We ran r2SCAN on PtIn2 intermetallic (Fm-3m, #225) and found that its bulk modulus is 108 GPa.
When the magnesium aluminum tantalum oxide Mg2AlTaO6 (Fm-3m, #225) is calculated with r2SCAN+rVV10 (remark: doubtful), the hole mass (harmonic mean over directions) is 1.370 m_e.
When the sodium bismuth titanium oxide NaBiTi2O6 (R3, #146) (external pressure of 4 GPa) is calculated with PBE, the calculated smallest direct gap is 2.742 eV. Measurements on Na0.5Bi0.5TiO3 (alloy, R3c) at ambient pressure find an optical gap of 3.03 eV (ceramic, UV-visible).
When Nb6AlSiC4 (P-6m2, #187) is calculated with PBEsol, the formation energy is -0.64 eV per atom.